Simulation summary

formula	space group	case	method	density of states within about 0.4 eV of the Fermi level [states/eV per atom]
Ag$_{3}$Zn$_{3}$Ga$_{2}$	Amm2	Al substituting for Zn (Al$_{\mathrm{Zn}}$) (site 1 of 2), on 1 of 12 sublattice sites	r²SCAN	0.239